DFT results

According to HSE06, Ti₃Au (P4/mmm, No. 123) (+2% biaxial strain parallel to (001)) (remark: without LO-TO splitting) has a highest zone-center phonon frequency of 267 cm⁻¹.

According to HSE06, Sr₂LiO₂Br (R3̄m, No. 166) has a theoretical smallest direct gap of 4.691 eV.

According to PBEsol, Sc₆GaN₇ (Immm, No. 71) has a lowest optical phonon at the zone centre (negative if imaginary) of 85.38 cm⁻¹.

At the HSE06 level, RaP2O6 (P-31m) (remark: doubtful: it includes the strain energy of another functional's geometry) shows a formation energy of -2.40 eV per atom.

At the r²SCANh level, ScCuSe₂ (P3̄m1, No. 164) shows a theoretical band gap of 1.04 eV.

According to MS-B86bl, NaAlAsH (P6₃mc, No. 186) has a volume of 19.5 Å³ per atom.

According to PBEsol, Al₄C₂SSe (I4̄, No. 82) (remark: without LO-TO splitting) has a highest zone-center phonon frequency of 755 cm⁻¹.

According to r2SCAN, K2LaAgI6 (P-3m1) has a hole mass (harmonic mean over directions) of 1.303 m_e.